DFT results

r²SCAN+rVV10 predicts that P6_3/mmc Ru2B3 (10-10) on R-3m Sb (0001) has a work of separation W_sep of 1.49 J/m2, a minimum atom–atom distance between film and substrate of 2.25 Å and a ΔΦ (Ru2B3 relative to Sb) of 0.842 eV.

r²SCAN+rVV10 predicts that Fd-3m Ge (110) on Fd-3m La2Zr2O7 (110) has a work of separation W_sep of 0.927 J/m2, a minimum atom–atom distance between film and substrate of 1.89 Å and an interfacial dipole shift of 1.61 eV.

r²SCAN+rVV10 predicts that Cmcm HfTe5 (010) on Fm-3m PoO2 (111) (remark: this method failed a lab check: work of separation) has a work of separation W_sep of 0.337 J/m2.

r²SCAN+rVV10 gives Mo(110) on HfO2(001) (tetragonal zirconia structure) (remark: this method failed a lab check: a work of adhesion's change between two substrates) a work of separation W_sep of 2.12 J/m2, a W_ad (capped at 2γ_metal) of 2.12 J/m2 and a wetting angle θ of 112 degrees.

r²SCAN+rVV10 predicts that Fm-3m PbSe (110) on P-4m2 Ga2AsP (112) [zincblende (110)] has a work of separation W_sep of 0.570 J/m2, a minimum atom–atom distance between film and substrate of 2.28 Å and an interfacial dipole shift of -0.501 eV.

r²SCAN+rVV10 predicts that Pm-3m RuAl (100) on Fm-3m Ca (100) has a work of separation W_sep of 2.79 J/m2, a minimum atom–atom distance between film and substrate of 2.69 Å and a ΔΦ (RuAl relative to Ca) of 1.49 eV.

r²SCAN+rVV10 predicts that Au(001) on HfC(001) (rock salt structure) has a work of separation W_sep of 1.95 J/m2, a W_ad (capped at 2γ_metal) of 1.95 J/m2, a wetting angle θ of 66.4 degrees and an equilibrium interface separation d_eq of 2.39 Å.

r²SCAN+rVV10 predicts that P2/c ZnWO4 (110) on I4/mmm Ca2ZnN2 (001) has a work of separation W_sep of 0.975 J/m2, a minimum atom–atom distance between film and substrate of 1.92 Å and an interfacial dipole shift of 2.86 eV.

r²SCAN+rVV10 predicts that Fm-3m LaBi(100) on Im-3m K(100) has a work of separation W_sep of 0.420 J/m2, a minimum atom–atom distance between film and substrate of 3.46 Å and a ΔΦ (LaBi relative to K) of 1.66 eV.

r²SCAN+rVV10 predicts that Pnnm CuSe2 (001) on P4/mbm Ta3B2 (100) has a work of separation W_sep of 4.09 J/m2, a minimum atom–atom distance between film and substrate of 2.06 Å and a ΔΦ (CuSe2 relative to Ta3B2) of 1.64 eV.

r²SCAN+rVV10 gives Fm-3m Ag(100) on Fm-3m PbTe(100) (remark: this method failed a lab check: work of separation) a work of separation W_sep of 1.03 J/m2.

r²SCAN+rVV10 predicts that Im-3 IrAs3 (110) on F-43m TiNiSn (110) has a work of separation W_sep of 3.05 J/m2, a minimum atom–atom distance between film and substrate of 2.28 Å and an interfacial dipole shift of -0.00437 eV.